Calculated properties

r2SCAN+rVV10 predicts that the reaction N-H* + Ru(EtCp)(NC4H4) → N-Ru(EtCp)* + pyrrole (Ru(EtCp)(NC4H4) = (ethylcyclopentadienyl)(pyrrolyl)ruthenium) on β-Si3N4(0001) with mixed OH/NH termination (6.0 and 6.0 groups per nm², respectively) (1.50 nm² of surface per supercell) (remark: this method missed its lab check on barriers; a higher saddle may lie on the way; other bonds change too; the saddle may be that of another motion; the slab has a lower form) has an activation barrier (from the adsorbed state) of 1.56 eV and a transition-state energy (relative to the separated reactants) of 0.50 eV.

HSE06-D3(BJ)//r2SCAN+rVV10 with a CCSD(T) cluster correction predicts that the reaction GeH3SiH3(g) → GeH3* + SiH3* (dissociative adsorption) at two bonded surface atoms (bare Si and bare Si) on H-terminated Si(110) (except at the reaction site) (simulation box cross-sectional area: 1.25 nm2) (remark: r2SCAN+rVV10 missed its lab check on barriers; a lower path may exist) has an activation barrier (from the adsorbed state) of 0.92 eV, a transition-state energy (relative to the separated reactants) of 0.37 eV, a reverse barrier of 3.06 eV and an overall barrier (largest rise from any state to a later one) of 0.92 eV.

r2SCAN+rVV10 gives the reaction GeH3* → GeH2* + H* (decomposition of an adsorbed fragment; the group's H moves to a surface Si atom that is three or more bonds from its site, and its Ge atom bonds to a surface Ge atom that is two bonds from its site) at the two atoms of one dimer (Si-GeH3 and Si-H) on otherwise clean Si(001)-2×1, with one Ge atom in the nearest like top site that isn't bonded to the site (2.36 nm² cell) (remark: this method missed its lab check on barriers; a bare dimer is flat rather than buckled in some state; a lower path may exist; a spin crossing wasn't calculated; a structure isn't fully relaxed) an activation barrier of 0.65 eV and a reverse barrier of 1.24 eV.

HSE06-D3(BJ)//r2SCAN+rVV10 with a CCSD(T) cluster correction gives the etch step (*Ge)3GeH + HBr(g) → (*Ge)3GeBr + H2(g) (HBr replacing H) on H-covered Ge(111) with one adatom bound to each topmost Ge (simulation box with 1.25 nm² in-plane area) (remark: r2SCAN+rVV10 missed its lab check on barriers) an activation barrier (from the adsorbed state) of 1.33 eV, a transition-state energy (relative to the separated reactants) of 1.18 eV, a reverse barrier (from the adsorbed products) of 2.11 eV and an overall barrier (largest rise from any state to a later one, desorption included) of 1.33 eV.

HSE06-D3(BJ)//r2SCAN+rVV10 with a ωB97M-V cluster correction gives the etch step (*O)SiF3 + Cl2(g) → *OCl + SiClF3(g) (Cl2 breaking the last Si-O back bond; once the site has reacted with 1 HF) on geminal-silanol-terminated α-quartz SiO2(0001) (9.7 OH nm⁻²) (simulation box with 1.44 nm² in-plane area) (remark: r2SCAN+rVV10 missed its lab check on barriers; a lower path may exist) an activation barrier (from the adsorbed state) of 3.65 eV, a transition-state energy (relative to the separated reactants) of 3.45 eV, a reverse barrier (from the adsorbed products) of 2.29 eV and an overall barrier (largest rise from any state to a later one, desorption included) of 3.65 eV.

RPBE//r2SCAN+rVV10 gives the reaction C3H9Si* + H2 → C3H10Si + H* at a full inhibitor layer of chlorotrimethylsilane (bound by SiMe3Cl → SiC3H9* + Cl*; 2.0 per nm²) on bare molybdenum(110) (1.54 nm² of surface per supercell) (remark: r2SCAN+rVV10 missed its lab check on layers' densities and losses; a barrierless path may exist; the products lie above the transition state; the saddle covers only an earlier part of the step) an activation barrier (from the adsorbed state) of 0.29 eV and a transition-state energy (relative to the separated reactants) of 0.40 eV.

rev-vdW-DF2//r2SCAN+rVV10 predicts that the reaction Hf(OiPr)4 → Hf(OiPr)3* + OiPr* (Hf(OiPr)4 = tetraisopropoxohafnium) on amorphous WO3 with 4.1 × 10¹⁴ OH/cm² (model of W native oxide) (1.46 nm² of surface per supercell) (remark: r2SCAN+rVV10 missed its lab check on barriers; one patch of a glass that a learned potential made) has an activation barrier (from the adsorbed state) of 0.72 eV and a transition-state energy (relative to the separated reactants) of -1.24 eV.

r2SCAN+rVV10 gives the reaction C2H5O* + H2O → EtOH + OH* at a full inhibitor layer of ethanol (bound by EtOH → C2H5O* + ½ H2; 4.7 per nm²) on bare Cu(111) (1.48 nm² cell) (remark: this method missed its lab check on layers' densities and losses; includes a rearrangement of the surface) an activation barrier (from the adsorbed state) of 0.37 eV.

r2SCAN on r2SCAN+rVV10 geometries gives the reaction Si-O + H2O → Si-OH + H-O of one molecule with one Si-O bond in a-Y2Si2O7 (for the bond with the lowest-energy transition state found) (remark: barely checked against measurements; a learned potential made the glass; probably about 0.2 eV too low, to judge by coupled cluster on molecules; the search is unsure in glasses with a metal; the molecule may have easier ways to react; the attacked bond doesn't fully break; a higher saddle may lie on the way; includes the molecule's move from another atom, where it may react more easily) an activation barrier (from the molecule's lowest state beside the bond) of 1.05 eV.

rev-vdW-DF2//r2SCAN+rVV10 gives the reaction aniline → NHPh* + H* (by N-H scission) on a-MoO3 with 4.1 OH/nm² (Mo native oxide model) (1.46 nm² of surface per supercell) (remark: r2SCAN+rVV10 missed its lab check on barriers; a spin crossing wasn't calculated; an electron probably moves on adsorption; its electronic state is in doubt; one patch of a glass that a learned potential made; the adsorbed molecule is an ion; the path was followed in a higher electronic state) an activation barrier (from the adsorbed state) of 1.21 eV.

optB88-vdW//r2SCAN+rVV10 predicts that the reaction C5H7O2* + H* → Hacac at a full inhibitor layer of acetylacetone (enol) (bound by Hacac + OH* → C5H7O2* + H2O; 3.0 per nm²) on hydroxylated (-111) surface of monoclinic ZrO2, with 4.5 bridging OH groups per nm² (1.33 nm² of surface per supercell) (remark: r2SCAN+rVV10 missed its lab check on layers' densities and losses; a higher saddle may lie on the way; from a constrained structure, not a true saddle) has an activation barrier of 2.65 eV.

ωB97M-V//r2SCAN+rVV10 with a CCSD(T) cluster correction predicts that the reaction SiH3(g) + H* → SiH4(g) (abstraction by a radical) at a surface Si atom on H-covered 4H-SiC(11-20) (slab model with a 1.07 nm² lateral cell) (remark: r2SCAN+rVV10 missed its lab check on barriers; a barrierless path may exist) has an activation barrier (from the adsorbed state) of 0.40 eV, a transition-state energy (relative to the separated reactants) of 0.21 eV, a reverse barrier (from the adsorbed products) of 0.47 eV and an overall barrier (largest rise from any state to a later one, desorption included) of 0.40 eV.